{"compound": "NbSi2C3", "space_group": "P3m1", "system": "N substituting for C (next to 1 Nb and 3 Si), 1 in 12", "method": "rSCAN", "density of states within about 0.4 eV of the Fermi level [states/eV per atom]": 0.329}
{"compound": "Hf3Se5Te", "space_group": "P3m1", "method": "r²SCAN+rVV10", "density of states within about 0.4 eV of the Fermi level [states/eV per atom]": 0.109}
{"compound": "HfZrTiN3", "space_group": "P3m1", "system": "neutral N vacancy (next to 3 Hf and 3 Zr), 24-atom simulation cell", "method": "GGA-PBE", "density of states within about 0.4 eV of the Fermi level [states/eV per atom]": 0.382}
{"compound": "C15 HfFe2", "space_group": "Fd-3m", "system": "substitutional Mn impurity at the Fe site, 6.25% Mn substitution", "method": "GGA-PBE", "density of states within about 0.4 eV of the Fermi level [states/eV per atom]": 0.841, "spin polarisation near the Fermi level [%]": -1.36, "net spin moment of the cell [μB]": 24.59, "largest spin moment on one atom [μB]": 1.866}
{"compound": "CaZn2Sb2", "space_group": "P-3m1", "system": "In substituting for Zn, 1 in 12", "method": "r²SCAN+SOC", "density of states within about 0.4 eV of the Fermi level [states/eV per atom]": 0.122}
{"compound": "TiNbC", "space_group": "P3m1", "system": "neutral C vacancy, 27-atom simulation cell", "method": "GGA-PBEsol", "density of states within about 0.4 eV of the Fermi level [states/eV per atom]": 0.786}
{"compound": "TaNb5As3P3", "space_group": "Cm", "method": "rev-vdW-DF2", "density of states within about 0.4 eV of the Fermi level [states/eV per atom]": 0.268}
{"compound": "antiperovskite Sc3AlC", "space_group": "Pm-3m", "method": "r²SCAN", "density of states within about 0.4 eV of the Fermi level [states/eV per atom]": 0.266}
{"compound": "HfZrCN", "space_group": "R3m", "system": "S substituting for N, 1 in 7", "method": "GGA-PBEsol", "density of states within about 0.4 eV of the Fermi level [states/eV per atom]": 0.256}
{"compound": "TaSeS", "system": "isolated sheet", "method": "r²SCAN", "remark": "doubtful", "density of states within about 0.4 eV of the Fermi level [states/eV per atom]": 0.609}
{"compound": "TaNbN", "space_group": "P31m", "system": "neutral N vacancy (site 1 of 2), 27-atom simulation cell", "method": "GGA-PBE", "density of states within about 0.4 eV of the Fermi level [states/eV per atom]": 0.509}
{"compound": "LuNiZnIn", "space_group": "F-43m", "system": "substitutional Cu impurity at the Zn site, 1-in-8 replacement", "method": "GGA-PBEsol", "density of states within about 0.4 eV of the Fermi level [states/eV per atom]": 0.457}
{"compound": "Ta8N5", "space_group": "P4/mmm", "system": "substitutional Sb impurity at the Ta site (site 4 of 4), 12.5% Sb substitution", "method": "GGA-PBEsol", "density of states within about 0.4 eV of the Fermi level [states/eV per atom]": 0.473}
{"compound": "elemental bismuth", "space_group": "Im-3m", "method": "GGA-PBE", "remark": "doubtful", "density of states within about 0.4 eV of the Fermi level [states/eV per atom]": 0.606}
{"compound": "TiVS2Se2", "space_group": "P3m1", "system": "Cl substituting for S (next to 3 Ti), 25% Cl", "method": "DFT-LDA", "density of states within about 0.4 eV of the Fermi level [states/eV per atom]": 0.645, "spin polarisation near the Fermi level [%]": -3.22, "net spin moment of the cell [μB]": 1.206, "largest spin moment on one atom [μB]": 0.467}
{"compound": "TiMoS3Se", "space_group": "P3m1", "system": "neutral S antisite on the Mo site, 24-atom simulation cell", "method": "GFN1-xTB (tight binding)", "remark": "doubtful: it relaxed to a cell whose proportions differ from the given one's by over 8%", "density of states within about 0.4 eV of the Fermi level [states/eV per atom]": 0.601}